First-principles data

NaInHfF<sub>6</sub> (P-31c, No. 163)
functional: r2SCAN meta-GGA
conduction-band density-of-states effective mass: 0.77 mₑ
N<sub>C</sub> (300 K): 1.7e+19 per cm³
gap to the next-higher conduction band: 0.93 eV
effective hole mass: 3.3 mₑ
valence band DOS mass: 4.1 mₑ
300 K effective density of valence-band states N<sub>V</sub>: 2.1e+20 per cm³